| Crystal | Symmetry | Case | Method | Remark | Result |
|---|---|---|---|---|---|
| Mo2C | Pbcn | dissolved Y, rich limits set by the pure elements or spontaneous vacancies, ignoring other compounds | RPBE on r²SCAN geometries | the same calculation in r2SCAN missed its lab check | activation energy for Mo-vacancy-mediated diffusion at equilibrium under Mo-rich conditions, referenced to the most stable site 4.83 eV; activation energy for Mo-vacancy-mediated diffusion at equilibrium under C-rich conditions, referenced to the most stable site 4.55 eV |
| AlMo$_{3}$ | Pm-3n | Pd solute, rich limits set by the pure elements or spontaneous vacancies, ignoring other compounds | r²SCAN | this method missed its lab check; this route is in doubt | activation energy for Mo-vacancy-mediated diffusion at equilibrium under Mo-rich conditions, referenced to the most stable site 6.32 eV; activation energy for Mo-vacancy-mediated diffusion at equilibrium under Al-rich conditions, referenced to the most stable site 5.47 eV |
| molybdenum mononitride | Pnma | In solute, rich limits set by the pure elements or spontaneous vacancies, ignoring other compounds | r²SCAN | this method missed its lab check; the perfect host can distort, which makes this less sure; this route is in doubt | activation energy for Mo-vacancy-mediated diffusion at equilibrium under Mo-rich conditions, referenced to the most stable site 3.29 eV; activation energy for Mo-vacancy-mediated diffusion at equilibrium under N-rich conditions, referenced to the most stable site 2.27 eV |
| molybdenum phosphide | P-6m2 | Cr solute, rich limits set by the pure elements or spontaneous vacancies, ignoring other compounds | RPBE on r²SCAN geometries | the same calculation in r2SCAN missed its lab check | activation energy for Mo-vacancy-mediated diffusion at equilibrium under Mo-rich conditions, referenced to the most stable site 5.84 eV; activation energy for Mo-vacancy-mediated diffusion at equilibrium under P-rich conditions, referenced to the most stable site 4.58 eV |
| MoC | P-6m2 | dissolved Zr, rich limits set by the pure elements or spontaneous vacancies, ignoring other compounds | PBEsol on r²SCAN geometries | the same calculation in r2SCAN missed its lab check | activation energy for Mo-vacancy-mediated diffusion at equilibrium under Mo-rich conditions, referenced to the most stable site 8.94 eV; activation energy for Mo-vacancy-mediated diffusion at equilibrium under C-rich conditions, referenced to the most stable site 8.49 eV |